Calculated properties

- Cd2Se3TeZn2 (R3m): Stillinger-Weber (force field) C44 24.08 GPa, max. Γ phonon freq. (computed cell) 311.9 cm⁻¹, Poisson's ratio from the Hill-averaged bulk and shear moduli 0.300, longitudinal sound speed in the polycrystalline material 4.139 km/s, S-wave velocity of the polycrystalline material 2.211 km/s, Debye temperature Θ_D from the average sound velocity 246.9 K